Computed values

According to DFT (PBE), an atomically thin sheet of NbWS₄ in Cm (1 layer) has a density of states within about 0.2 eV of the Fermi level of 0.450 states/eV per atom. According to r2SCAN meta-GGA, YCu₂Ge₂ in I4/mmm has a density of states within about 0.2 eV of the Fermi level of 0.210 states/eV per atom. According to DFT (PBE), ZrTa₂C₃ in Immm has a density of states within about 0.2 eV of the Fermi level of 0.296 states/eV per atom. According to r2SCAN+SOC, HfTi₂N₃ in P-3m1 has a density of states within about 0.2 eV of the Fermi level of 0.344 states/eV per atom. According to DFT (PBE), HfWO4 in Cmmm has a density of states within about 0.2 eV of the Fermi level of 0.747 states/eV per atom. According to DFT (PBE), WMoGe2Si2 in P4mm has a density of states within about 0.2 eV of the Fermi level of 0.159 states/eV per atom. According to DFT (PBEsol), the (100) facet of LaCo₂Ge₂ in I4/mmm (6.0 Å film) has a density of states within about 0.2 eV of the Fermi level of 0.942 states/eV per atom. At the WC level, the (11-20) facet of ZrWC₂ in P-6m2 (4.6 Å film) shows a density of states within about 0.2 eV of the Fermi level of 0.792 states/eV per atom. Experiment gives FeCl2 (hexagonal, R-3m) an ordered moment of 4.4 μB (for Fe, neutron diffraction). At the PW91 level, CdI2-type ferrous chloride shows a density of states within about 0.2 eV of the Fermi level of 0.764 states/eV per atom, a mean Fermi velocity of 1.597 10⁵ m/s, a spin polarisation near the Fermi level of -100 % and a largest spin moment on one atom of 3.530 μB. At the DFT (PBE) level, the (100) facet of WCrSi₄ in Cmmm (6.6 Å film) (remark: doubtful) shows a density of states within about 0.2 eV of the Fermi level of 0.725 states/eV per atom. According to PBE+SOC, the (001) facet of yttrium phosphide in Fm-3m (16.8 Å film) has a density of states within about 0.2 eV of the Fermi level of 0.093 states/eV per atom. At the DFT (PBEsol) level, a (100)-oriented film of HfTiGeSi₃ (about 9 Å thick (on the ordered crystal's own axes)) shows a density of states within about 0.2 eV of the Fermi level of 0.462 states/eV per atom. According to AM05, CoNiSi4 in R-3m has a density of states within about 0.2 eV of the Fermi level of 0.177 states/eV per atom. According to DFT (PBEsol), the (11-20) facet of HfMoN₂ in P-6m2 (5.9 Å film) has a density of states within about 0.2 eV of the Fermi level of 0.595 states/eV per atom. According to DFT-LDA, the (100) surface of FeCo2Ni3 in C2/m (8.0 Å film) has a density of states within about 0.2 eV of the Fermi level of 1.178 states/eV per atom, a spin polarisation near the Fermi level of -73.52 % and a largest spin moment on one atom of 2.712 μB. At the DFT (PBE) level, TiTaNbC₃ in I4mm shows a density of states within about 0.2 eV of the Fermi level of 0.333 states/eV per atom.